{"formula": "Br2F2Ir", "sg": "No. 65", "xc": "optB86b-vdW", "magnetic moment [μ_B/atom]": 0.00}